Calculated properties

r²SCAN+rVV10 predicts that a Hg3MgTe4(001) slab (I-42m, #121) has a VBM depth below vacuum of 5.52 eV.